{"formula": "Sr3Sc2ZrO9", "sg": "P-3m1", "case": "on the lattice of Ba3Sc2ZrO9", "xc": "r²SCAN", "near-Fermi-level density of states (DOS, window half-width ≈ 0.4 eV) [states/eV per atom]": 0.732}
{"formula": "dysprosium platinum antimonide DyPtSb", "sg": "#119", "xc": "GGA-PBEsol", "near-Fermi-level density of states (DOS, window half-width ≈ 0.4 eV) [states/eV per atom]": 1.769, "max. atomic spin moment m_s [Bohr magnetons]": 4.713}
{"formula": "CoNi5Cu10", "sg": "Cmmm", "xc": "vdW-DF", "near-Fermi-level density of states (DOS, window half-width ≈ 0.4 eV) [states/eV per atom]": 1.004, "spin polarization around the Fermi energy [%]": -32.77, "max. atomic spin moment m_s [Bohr magnetons]": 1.521}
{"formula": "MoNi5Si6", "sg": "P4mm", "xc": "HSE12s+SOC", "near-Fermi-level density of states (DOS, window half-width ≈ 0.4 eV) [states/eV per atom]": 0.266}
{"formula": "Nb₂AsP", "sg": "#8", "case": "uniaxially strained by +1.5% along [001]", "xc": "AM05", "near-Fermi-level density of states (DOS, window half-width ≈ 0.4 eV) [states/eV per atom]": 0.291}
{"formula": "lanthanum manganese rhodium boride La₂Mn₄RhB₄", "sg": "#69", "xc": "GGA-PBEsol", "near-Fermi-level density of states (DOS, window half-width ≈ 0.4 eV) [states/eV per atom]": 0.679, "spin polarization around the Fermi energy [%]": -23.10, "max. atomic spin moment m_s [Bohr magnetons]": 1.734}
{"formula": "Nb₅Ir₇ intermetallic", "sg": "#25", "case": "biaxial ε_∥ = +1.2%, (001) plane", "xc": "LDA", "near-Fermi-level density of states (DOS, window half-width ≈ 0.4 eV) [states/eV per atom]": 0.851}
{"formula": "Hf₆SnBi₂ intermetallic", "sg": "#189", "case": "P6̄2m configuration, 42% heteroatomic pairs", "xc": "r²SCAN", "near-Fermi-level density of states (DOS, window half-width ≈ 0.4 eV) [states/eV per atom]": 0.577}
{"formula": "ruthenium cadmium phosphide Ru₆Cd₅P", "sg": "#71", "case": "at 10 GPa", "xc": "BEEF-vdW", "near-Fermi-level density of states (DOS, window half-width ≈ 0.4 eV) [states/eV per atom]": 1.020, "spin polarization around the Fermi energy [%]": -5.61, "max. atomic spin moment m_s [Bohr magnetons]": 0.669}
{"formula": "Y₄SnPTe₂", "sg": "#65", "case": "P2/m configuration, 62% heteroatomic pairs", "xc": "r²SCAN", "near-Fermi-level density of states (DOS, window half-width ≈ 0.4 eV) [states/eV per atom]": 0.328, "ΔE relative to the P2/m ordered structure (46% unlike pairs) [meV/atom]": 59.62}
{"formula": "calcium aluminum gallium nitride Ca₂AlGaN₂", "sg": "#119", "xc": "r²SCAN", "remark": "doubtful", "near-Fermi-level density of states (DOS, window half-width ≈ 0.4 eV) [states/eV per atom]": 0.160}
{"formula": "Mn₅HgSe₃Te₃", "sg": "#156", "xc": "r²SCAN", "near-Fermi-level density of states (DOS, window half-width ≈ 0.4 eV) [states/eV per atom]": 0.070, "spin polarization around the Fermi energy [%]": -15.56, "max. atomic spin moment m_s [Bohr magnetons]": 4.490}
{"formula": "barium copper selenide BaCu₄Se₃", "sg": "#63", "case": "biaxial ε_∥ = +1.5%, (100) plane", "xc": "GGA-PBEsol", "near-Fermi-level density of states (DOS, window half-width ≈ 0.4 eV) [states/eV per atom]": 0.104, "energy difference ΔE with respect to the unstrained lattice [meV/atom]": 2.647, "mean in-plane stress (negative in compression) [GPa]": 1.462}
{"formula": "zirconium titanium silicide ZrTiSi", "sg": "#62", "case": "same cell size and shape as ZrNiSi", "xc": "vdW-DF-cx", "near-Fermi-level density of states (DOS, window half-width ≈ 0.4 eV) [states/eV per atom]": 0.842}
{"formula": "calcium cobalt nickel oxide CaCoNi₃O₈", "sg": "#166", "xc": "GGA-PBEsol", "near-Fermi-level density of states (DOS, window half-width ≈ 0.4 eV) [states/eV per atom]": 0.576, "spin polarization around the Fermi energy [%]": 32.60, "Hill-averaged shear modulus G_H [GPa]": 46.01, "isotropic Young's modulus in the Voigt–Reuss–Hill (VRH) scheme [GPa]": 120.0, "C11 [GPa]": 262.2, "C12 [GPa]": 107.0}
{"formula": "niobium molybdenum selenide NbMoSe₄", "sg": "#160", "xc": "r2SCAN+D3(BJ)", "near-Fermi-level density of states (DOS, window half-width ≈ 0.4 eV) [states/eV per atom]": 0.380}